crystal  symmetry  case  functional  result
AgTaWS4  Cmcm  -  r²SCAN+rVV10  net magnetic moment 0.00 μB per atom
orthorhombic Pt2GaGe (platinum gallium germanide)  Pmn2_1, orthorhombic  (101)-oriented surface, slab: large  the study of adsorption in BEEF-vdW (on RPBE's structures)  spread of the adsorption energy of O over BEEF-vdW's ensemble 0.39 eV; spread of the adsorption energy of CO over BEEF-vdW's ensemble 0.14 eV; spread of the adsorption energy of O less that of CO over BEEF-vdW's ensemble 0.48 eV
orthorhombic Ac3 P2 Sb1  Immm, orthorhombic  -  r²SCAN+rVV10  volume 33.6 Å³ per atom
trigonal Hf2 N6 Rb1 Ti1 Zr2  P-3m1, trigonal  -  r2SCAN meta-GGA  volume 12.8 Å³ per atom
Sn2SiS4  I-42d  -  r²SCAN+rVV10  volume 26.9 Å³ per atom
cubic intermetallic ScVOs2  Fm-3m, cubic  -  r2SCAN meta-GGA  volume 14.8 Å³ per atom
cubic intermetallic Co3RuAl4  Im-3m, cubic  -  r2SCAN meta-GGA  formation energy -0.59 eV per atom
orthorhombic Ag1 Al2 P1 S6  Fdd2, orthorhombic  (100)-oriented surface, slab: large  the study of adsorption in HSE06 (starting from r²SCAN's structures)  adsorption energy of CO by HSE06 -0.52 eV